ZrCu2P2 in Cmcm / r2SCAN / stiffness matrix element C44 71.0 GPa / stiffness matrix element C55 93.4 GPa / stiffness matrix element C66 72.2 GPa
HfNb2C3 in Immm, #71 / r2SCAN / stiffness matrix element C11 563 GPa / stiffness matrix element C12 121 GPa / stiffness matrix element C13 186 GPa / stiffness matrix element C22 632 GPa / stiffness matrix element C23 123 GPa / stiffness matrix element C33 563 GPa
ytterbium fluoride selenite in P2_1/c, #14 / r2SCAN / stiffness matrix element C46 -3.5 GPa
C5H10F2N2 in C2/c / r²SCAN+rVV10 / stiffness matrix element C44 6.0 GPa / stiffness matrix element C55 6.1 GPa / stiffness matrix element C66 6.3 GPa / stiffness matrix element C15 0.0 GPa / stiffness matrix element C25 2.0 GPa / stiffness matrix element C35 -0.1 GPa
Sc6Ge2SiS3 in C2/m / r2SCAN / stiffness matrix element C44 70.4 GPa / stiffness matrix element C55 46.0 GPa / stiffness matrix element C66 43.0 GPa / stiffness matrix element C15 8.1 GPa / stiffness matrix element C25 -3.5 GPa / stiffness matrix element C35 -14.7 GPa
Tb5Br8 in C2/m, #12 / r²SCAN+rVV10 / stiffness matrix element C46 2.6 GPa
BaCrCuAs2 in I-4m2 / r2SCAN / stiffness matrix element C11 111 GPa / stiffness matrix element C12 22.1 GPa / stiffness matrix element C13 46.2 GPa / stiffness matrix element C33 79.7 GPa / stiffness matrix element C44 31.3 GPa / stiffness matrix element C66 27.1 GPa
Pd3CuAg2 in P-3m1 / r2SCAN / stiffness matrix element C11 234 GPa / stiffness matrix element C12 108 GPa / stiffness matrix element C13 105 GPa / stiffness matrix element C33 251 GPa / stiffness matrix element C44 44.1 GPa / stiffness matrix element C14 22.1 GPa
Bi4V2O11 in P2_1/c, #14 / r2SCAN / stiffness matrix element C11 120 GPa / stiffness matrix element C12 19.8 GPa / stiffness matrix element C13 26.7 GPa / stiffness matrix element C22 113 GPa / stiffness matrix element C23 9.1 GPa / stiffness matrix element C33 107 GPa
ZnInGaSn in F-43m, #216 / r2SCAN (remark: elastically unstable) / stiffness matrix element C11 48.3 GPa / stiffness matrix element C12 52.5 GPa / stiffness matrix element C44 -0.5 GPa
Ca4CuIn3 in P4/mmm, #123 / r2SCAN / stiffness matrix element C11 56.4 GPa / stiffness matrix element C12 24.1 GPa / stiffness matrix element C13 34.5 GPa / stiffness matrix element C33 49.5 GPa / stiffness matrix element C44 34.0 GPa / stiffness matrix element C66 34.0 GPa
Fe2Pd8Te in C2/m, #12 / r2SCAN / stiffness matrix element C46 0.5 GPa
GaCrS3 in Pnma, #62 / r2SCAN / stiffness matrix element C44 23.4 GPa / stiffness matrix element C55 35.0 GPa / stiffness matrix element C66 22.9 GPa
Ca5MgTe6 in C2/m, #12 / r²SCAN+rVV10 / stiffness matrix element C46 7.4 GPa
SrAg6In4 in P-6, #174 / r2SCAN / stiffness matrix element C11 85.6 GPa / stiffness matrix element C12 68.6 GPa / stiffness matrix element C13 46.4 GPa / stiffness matrix element C33 108 GPa / stiffness matrix element C44 22.7 GPa
La3Ag2Al4 in C2/m, #12 / r2SCAN / stiffness matrix element C46 -2.0 GPa